First-principles data

Within rev-vdW-DF2//r2SCAN+rVV10, tricarbonyl(trimethylenemethane)ruthenium adsorbed on a full inhibitor layer of (dimethylamino)trimethylsilane (bound by SiMe3(NMe2) + H* → SiC3H9* + C2H7N; 2.8 per nm²), less one molecule per cell, on Cu2O(100) with 5.6 bridging OH per nm² (a model of copper's native oxide) (1.43 nm² cell) (remark: not checked against measurements) is found to have a molecular adsorption energy (negative if bound) of -0.58 eV.